Q: What does HSE06 hybrid DFT give for AgCuAl2O4 (space group P-6m2, No. 187)?
A: The magnetization M is 0.0 μ_B/atom.

Q: What does r2SCAN meta-GGA give for PbTa2PS2 (space group P-6m2)?
A: The magnetization M is 0.0 μ_B/atom.

Q: What does r2SCAN+U give for NaHgVO4 (space group Imma, No. 74)?
A: The magnetization M is 0.0 μ_B/atom.

Task: estimate the r2SCAN meta-GGA result for Ac4Al3CrO12 (space group P4/mmm, No. 123).
Answer: magnetization M 0.0 μ_B/atom

Task: estimate the HSE06+D3 result for YBiO4 (space group P21/c, No. 14).
Answer: magnetization M 0.0 μ_B/atom

Task: estimate the r2SCAN meta-GGA result for Rb2LiVO4 (space group Cmc21, No. 36).
Answer: magnetization M 0.0 μ_B/atom

Task: estimate the r2SCAN meta-GGA result for LiAu3 (space group I4/mmm, No. 139).
Answer: magnetization M 0.0 μ_B/atom

Task: estimate the r2SCAN meta-GGA result for W2MoGeSi5 (space group Cmmm, No. 65).
Answer: magnetization M 0.0 μ_B/atom

Task: estimate the r2SCAN+U result for K18Ni10Sn11O40 (space group P1, No. 1) (remark: the magnetic order is undecided).
Answer: magnetization M 0.1 μ_B/atom

Q: What does r2SCAN meta-GGA give for ScZrBe2Si2 (space group P-3m1, No. 164)?
A: The magnetization M is 0.0 μ_B/atom.

Task: estimate the r2SCAN meta-GGA result for Ca5Ag4Mg5F24 (space group P21/c).
Answer: magnetization M 0.0 μ_B/atom

Q: What does r2SCAN+rVV10 give for La2Bi9SnO2Se7 (space group Cm, No. 8)?
A: The magnetization M is 0.0 μ_B/atom.

Q: What does r2SCAN meta-GGA give for V4Mn5Co (space group P2/m, No. 10)?
A: The magnetization M is 0.0 μ_B/atom.

Task: estimate the HSEsol result for La3Mg4Cd4Hf2Ta3O24 (space group P1, No. 1).
Answer: magnetization M 0.0 μ_B/atom

Q: What does r2SCAN meta-GGA give for Tb2MgNi9Cu3B3 (space group R-3m, No. 166) (remark: 4f moments left out)?
A: The magnetization M is 0.0 μ_B/atom.

Q: What does r2SCAN meta-GGA give for ZrAl2 (space group Cmmm, No. 65)?
A: The magnetization M is 0.0 μ_B/atom.